At the DFT-HSE06 level, an As-for-S substitution (AsS) in Be2 S1 Se4 Zn3 in I$\bar{4}$m2 (1 out of 5) shows a calculated max. energy gap near E$_F$ of 1.723 eV, a calculated occupied-unoccupied gap of 0.855 eV, a total magnetic moment per cell of 1 μ_B and a highest spin magnetic moment among all atomic sites of 0.316 μ_B.
At the DFT-HSE06 level, the (100) surface of Hf4AlP in I422 (9.8 Å film) shows a DOS within ~0.2 eV of E$_F$ of 0.412 states/eV per atom.
According to r²SCAN+rVV10, a Ti-for-Mn substitution (TiMn) in Mn2 Pt9 Sn1 in P4/mmm (1 out of 4) has a substitution energy E$_{sub}$ of -1.89 eV.
At the DFT-r2SCAN level, a neutral Al vacancy (site 2 of 3) in Fe4CoAl5 in P4/mmm (40-atom cell) (remark: doubtful) shows a DOS within ~0.4 eV of E$_F$ of 0.671 states/eV per atom.
According to r²SCAN+SOC, a neutral Nb vacancy (site 1 of 2) in Nb3WMo4 in P4/mmm (32-atom cell) has a DOS within ~0.4 eV of E$_F$ of 0.663 states/eV per atom.
According to DFT-r2SCAN, O6 Os1 Ru1 Sr1 in P312 (remark: doubtful: it includes the strain energy of another functional's geometry) has an enthalpy of formation of -1.62 eV/atom.
According to DFT-r2SCAN, a Fe-for-Ru substitution (FeRu) (site 4 of 4) in Ir3 Ru7 in P$\bar{6}$m2 (with 4.76% iron) has an a-axis lattice constant of 2.710 angstrom, a c lattice constant of 21.52 angstrom, an average distance from the dopant site to its 12 nearest neighbors of 2.671 angstrom and a relative change in mean atomic volume of -0.292 %.
At the HSE06+D3(BJ) level, Al4 S5 Se1 in Cm shows an enthalpy of formation of -1.26 eV/atom.
At the DFT-HSE06 level, Au1 Ca2 Ga1(010) surface in Amm2 (6.1-Å-thick slab) (remark: doubtful: it includes the strain energy of another functional's geometry) shows a surface energy σ of 0.73 J m-2.
At the TM level, a Na-for-Pd substitution (NaPd) in B20 PdAl (1 out of 16) shows a DOS within ~0.4 eV of E$_F$ of 0.252 states/eV per atom.
At the r²SCAN-L level, the (001) face of lutetium vanadate (LuVO$_4$) in P2/c (5.1-Å-thick slab) shows an ionization energy of 7.43 eV.
At the DFT-PBEsol level, a N-for-O substitution (NO) (site 3 of 3) in O8 Ti3 W1 in C2 (1 out of 24) shows a DOS within ~0.4 eV of E$_F$ of 0.578 states/eV per atom, a degree of spin polarisation around E$_F$ of 17.32 %, a total magnetic moment per cell of 2.05 μ_B and a highest spin magnetic moment among all atomic sites of 0.191 μ_B.